Calculated properties

* Cr₄GaAl (#65): DFT (r2SCAN) electrons per atom (filled shells, Al 3p) 2.3, band centre from the Fermi level (filled shells, Al 3p) -3.88 eV
* Pd9In2Sb (P4/mmm): DFT (r2SCAN) electrons per atom (filled shells, Sb 5s) 1.6, band centre from the Fermi level (filled shells, Sb 5s) -9.69 eV, electrons per atom (filled shells, Sb 5p) 3.0, band centre from the Fermi level (filled shells, Sb 5p) -4.83 eV
* Tl₂PaCl₆ (#14): r2SCAN+rVV10 electrons per atom (filled shells, Cl 3p) 5.3, band centre from the valence band top (filled shells, Cl 3p) -4.14 eV
* Y₅ZrPt₆ (#71): DFT (r2SCAN) electrons per atom (filled shells, Y 4d) 2.0, band centre from the Fermi level (filled shells, Y 4d) -3.02 eV, electrons per atom (filled shells, Zr 4d) 2.9, band centre from the Fermi level (filled shells, Zr 4d) -3.30 eV, electrons per atom (filled shells, Pt 5d) 9.0, band centre from the Fermi level (filled shells, Pt 5d) -3.59 eV
* La3PdCu3 (Imm2): DFT (r2SCAN) electrons per atom (filled shells, La 5d) 2.2, band centre from the Fermi level (filled shells, La 5d) -1.88 eV, electrons per atom (filled shells, La 4f) 0.1, band centre from the Fermi level (filled shells, La 4f) -1.79 eV, electrons per atom (filled shells, Pd 4d) 9.3, band centre from the Fermi level (filled shells, Pd 4d) -3.42 eV
* Ca₃NiGe₃ (#12): DFT (r2SCAN) electrons per atom (filled shells, Ni 3d) 8.9, band centre from the Fermi level (filled shells, Ni 3d) -1.75 eV, electrons per atom (filled shells, Ge 4s) 1.6, band centre from the Fermi level (filled shells, Ge 4s) -8.43 eV, electrons per atom (filled shells, Ge 4p) 3.6, band centre from the Fermi level (filled shells, Ge 4p) -2.34 eV
* La₂Au₂Ge₃ (#63): DFT (r2SCAN) electrons per atom (filled shells, La 5d) 2.2, band centre from the Fermi level (filled shells, La 5d) -2.77 eV, electrons per atom (filled shells, La 4f) 0.2, band centre from the Fermi level (filled shells, La 4f) -2.15 eV, electrons per atom (filled shells, Au 5d) 9.6, band centre from the Fermi level (filled shells, Au 5d) -5.15 eV
* AgNpO₂(SeO₃) (#2): r2SCAN+U electrons per atom (filled shells, Ag 4d) 9.9, band centre from the valence band top (filled shells, Ag 4d) -1.59 eV, electrons per atom (filled shells, Np 6d) 1.5, band centre from the valence band top (filled shells, Np 6d) -4.03 eV, electrons per atom (filled shells, Np 5f) 3.7, band centre from the valence band top (filled shells, Np 5f) -1.29 eV